First-principles data

- Ta₄In₂O₁₁ in R-3c: HSE calculated band gap 1.68 eV
- Sc₂YB₂N₃ in Cmmm: GGA-PBEsol calculated band gap 0.00 eV
- MgZnSn in F-43m: GGA-PBE calculated band gap 0.00 eV
- Bi₅Rh₃Cs in P6/mmm: r²SCAN calculated band gap 0.00 eV
- half-Heusler RhTiSb: HSE calculated band gap 1.48 eV
- Na₂GeSeCl₂ in Pmn2₁: HSE calculated band gap 1.06 eV
- CuGaCl4 in P-42c: r²SCAN calculated band gap 2.31 eV
- ZnCaN in P4/nmm: r²SCAN calculated band gap 0.00 eV
- KNbO2(OH)2 in Ama2: GW (G0W0 from r²SCAN) calculated band gap 4.70 eV
- K5P3S8 in P1: HSE06+D3 calculated band gap 3.78 eV
- Pt₂NaS₃ in R-3m: HSE06 with spin-orbit coupling calculated band gap 1.81 eV
- Ni6SiTe2 in I4mm: r²SCAN calculated band gap 0.00 eV
- CaCO3 in P-1: r²SCAN calculated band gap 5.49 eV
- Bi2O2S in Pnnm: HSE calculated band gap 1.58 eV
- Sr₂OI₂ in Ibam: r²SCAN+rVV10 calculated band gap 3.61 eV
- antimony oxybromide in P2₁/m: r²SCAN calculated band gap 2.21 eV
- TlNaF₄ in P4/mmm: HSE calculated band gap 4.02 eV
- CdLi₄N₂ in R3m: G0W0 with spin-orbit coupling calculated band gap 1.97 eV
- barium bromide in Pbcm: HSE calculated band gap 5.16 eV
- GaBiO₃ in Pc: DD-r²SCANH with spin-orbit coupling calculated band gap 4.35 eV
- Bi₅Pd₄Cs in P-6m2: r²SCAN+rVV10 calculated band gap 0.00 eV
- BaI₂Cl₄ in I4/mmm: r²SCAN calculated band gap 1.06 eV
- AlZn₂Ni₂ in I4/mmm: r²SCAN calculated band gap 0.00 eV
- WAlKO₅ in P2₁/m: r²SCAN calculated band gap 2.69 eV
- Cu₃TlO₂ in P-3m1: HSE calculated band gap 1.48 eV
- Rb2NbO2N in Cmce: HSE calculated band gap 4.11 eV
- Zn₃AsBr₃ in Pm: DD-RSH-CAM with spin-orbit coupling calculated band gap 2.98 eV
- Y3CH2Cl2 in P3m1: GGA-PBE calculated band gap 0.00 eV
- Ho₃O₄Cl in C2/m: r²SCAN+D4 (remark: 4f levels left out) calculated band gap 4.69 eV
- CsAuF3 in I4/mmm: G0W0 with spin-orbit coupling calculated band gap 1.65 eV
- SnZrO₃ in R-3: r²SCAN+rVV10 calculated band gap 2.36 eV
- Sn₂BaTe₂S in Pm: HSE calculated band gap 0.76 eV